Simulation summary

When beta-Zn2P2O7 (C2/m) is calculated with HSE06+BSE, the 589 nm reflectivity is 8.552 % and the index of refraction n for 589 nm light is 1.827.